At the the study of a defect in DD-RSH-CAM (with r2SCAN+rVV10's lattice and size correction) level, Ga on Se's site in epsilon-InSe (space group P-6m2) shows a DD-RSH-CAM donor transition level below the conduction band minimum of 0.51 eV, a DD-RSH-CAM acceptor ionisation energy of the defect, measured from the valence band edge of 1.03 eV and a min(ET − EV, EC − ET) for the deepest defect level in DD-RSH-CAM of 0.51 eV.
At the the study of a defect in DD-RSH-CAM (with r2SCAN+rVV10's lattice and size correction) level, a Se interstitial (Se_{i}) in InSiTe3 (space group P-31m) shows a DD-RSH-CAM donor transition level below the conduction band minimum of 0.47 eV and a min(ET − EV, EC − ET) for the deepest defect level in DD-RSH-CAM of 0.50 eV.
At the the study of a defect in DD-RSH-CAM (with r2SCAN's lattice and size correction) level, the S self-interstitial (S_{i}) in BaAgSF (space group P4/nmm) shows a DD-RSH-CAM donor transition level below the conduction band minimum of 2.95 eV, a DD-RSH-CAM acceptor ionisation energy of the defect, measured from the valence band edge of 2.88 eV and a min(ET − EV, EC − ET) for the deepest defect level in DD-RSH-CAM of 0.45 eV.
At the the study of a defect in DD-RSH-CAM (with r2SCAN+rVV10's lattice and size correction) level, a Cl interstitial (Cl_{i}) in As2Te2S (space group R-3m) shows a DD-RSH-CAM donor transition level below the conduction band minimum of 0.20 eV, a DD-RSH-CAM acceptor ionisation energy of the defect, measured from the valence band edge of 0.65 eV and a min(ET − EV, EC − ET) for the deepest defect level in DD-RSH-CAM of 0.20 eV.
According to a hydrogen-like model (on r2SCAN+rVV10's band mass), interstitial H in Bi2Se3 (space group C2/m) (remark: a hydrogen-like estimate) has a DD-RSH-CAM donor transition level below the conduction band minimum of 0.00 eV and a min(ET − EV, EC − ET) for the deepest defect level in DD-RSH-CAM of 0.00 eV.
According to the study of a defect in DD-RSH-CAM (with r2SCAN+rVV10's lattice and size correction), interstitial Zn in β-GeSe2 (space group P21/c) has a DD-RSH-CAM donor transition level below the conduction band minimum of 1.46 eV, a DD-RSH-CAM acceptor ionisation energy of the defect, measured from the valence band edge of 2.70 eV and a min(ET − EV, EC − ET) for the deepest defect level in DD-RSH-CAM of 1.46 eV.
According to the study of a defect in DD-RSH-CAM (in r2SCAN+rVV10's lattice), a Zr-on-Nb substitution (Zr_{Nb}) in Rb2AgNbS4 (space group Fddd) has a DD-RSH-CAM donor transition level below the conduction band minimum of 3.95 eV, a DD-RSH-CAM acceptor ionisation energy of the defect, measured from the valence band edge of 1.04 eV and a min(ET − EV, EC − ET) for the deepest defect level in DD-RSH-CAM of 1.04 eV.
According to the study of a defect in DD-RSH-CAM (with r2SCAN's lattice and size correction), interstitial H in wurtzite CdTe (space group P63mc) has a DD-RSH-CAM donor transition level below the conduction band minimum of 0.45 eV, a DD-RSH-CAM acceptor ionisation energy of the defect, measured from the valence band edge of 1.49 eV, a min(ET − EV, EC − ET) for the deepest defect level in DD-RSH-CAM of 0.45 eV and a ΔE_form(H_i, q = +1, EF = E_VBM) from DD-RSH-CAM with a H2(g) reservoir of 0.87 eV.